DFT results

compound, space group, method, result
C28H32CdN2O4P2S4, P-1, r²SCAN+rVV10, electron mass (at 14° from [101]) 23 m_e
tetragonal Nb-Cr-Ir compound NbCrIr₂, "P4/mmm, #123", r2SCAN, energy of formation -0.47 eV per atom
tetragonal Ba-La-Mg compound BaLa₂Mg₃, "P4/mmm, #123", r2SCAN, bulk modulus 27 GPa
monoclinic sodium palladium indium oxide (Na₄PdIn₃O₈), "C2/m, #12", r2SCAN, hole mass (at 26° from the normal to the ab plane) 4.3 m_e; hole mass (along b) 12 m_e; hole mass (at 6° from [10−1]) 25 m_e
orthorhombic scandium copper silicide (ScCuSi), "Pnma, #62", r2SCAN, interband ε2 (3 eV) 13; interband ε2 (5 eV) 9.5
monoclinic lead zinc cobalt fluoride (PbZnCo₂F₈), "P2/m, #10", r²SCAN+U, hole mass (at 8° from a) 2.2 m_e; hole mass (at 8° from the normal to the ab plane) 2.7 m_e; hole mass (along b) 7.4 m_e
trigonal Yb₂O₂Se (ytterbium oxyselenide), "P3̄m1, #164", r2SCAN, resistivity times mean free path along worst axis 53.8 ×10⁻¹⁶ Ω m²; spin polarisation of current 4 %
NbPd6Ag5, Cmmm, r2SCAN, "electrons per atom (filled shells, Nb 4d) 3.9; band centre from the Fermi level (filled shells, Nb 4d) -3.30 eV; electrons per atom (filled shells, Pd 4d) 9.4; band centre from the Fermi level (filled shells, Pd 4d) -2.76 eV; electrons per atom (filled shells, Ag 4d) 9.8; band centre from the Fermi level (filled shells, Ag 4d) -4.62 eV"